* CoNi<sub>5</sub>Cu<sub>4</sub>(110) in P4/mmm, d<sub>slab</sub> = 7.0 Å: HSE06 (remark: doubtful: the cells may be in different spin or electronic states, so their differences needn't come from the stated change) electronic density of states near the Fermi level (within about 0.2 eV) 0.175 states/eV per atom, DOS spin polarization near E<sub>F</sub> 37.66 %, maximum spin magnetic moment on a single atom 1.902 Bohr magnetons
* ScNiC<sub>2</sub>(100) in P4/nmm, d<sub>slab</sub> = 5.0 Å: r2SCAN electronic density of states near the Fermi level (within about 0.2 eV) 0.465 states/eV per atom